DFT results

compound & system & theory & result \\
\hline
aqueous [Ru(C2H3O2)2(H2O)4] & octahedral, singlet, ligand bound by 2 carboxyl O; ligand, in any protonation state: acetate & ωB97M-V/SMD//B3LYP-D4 with no outer waters & IAO partial charge of Ru 0.88 e; mean intrinsic atomic orbital charge per acetate ligand -0.65 e; mean IAO charge of the aqua ligands 0.11 e; partial charge on the most positive H atom from intrinsic atomic orbital analysis 0.432 e \\
aqueous [Ru(NO3)(OH)3(H2O)2] & octahedral, triplet, ligand bound by 1 O; ligand, in any protonation state: nitrate & ωB97M-V/SMD//B3LYP-D4 with no outer waters & IAO partial charge of Ru 1.64 e; IAO charge on the NO3 ligand -0.72 e; average net charge per OH⁻ ligand from IAO population analysis -0.42 e; mean IAO charge of the aqua ligands 0.16 e; partial charge on the most positive H atom from intrinsic atomic orbital analysis 0.447 e; Ru spin population 1.59 \\